Computed values

[PBE0-D3(BJ) on r2SCAN+rVV10 geometries] densified glassy SiO₂, reaction Si-O + HF → Si-F + H-O of one molecule with one Si-O bond, one site picked for a low-lying product, d(Si–O) = 1.64 Å, ∠Si–O–Si = 123°, attacked Si bound to 4 O, leaving O to 2 Si (remark: barely checked against measurements; the glass is a bond-switching model; probably about 0.2 eV too low, to judge by coupled cluster on molecules; a higher saddle may lie on the way): barrier height ΔE‡ relative to the infinitely separated molecule and glass = 0.71 eV, ΔE‡ relative to the molecule's lowest minimum beside the bond = 0.51 eV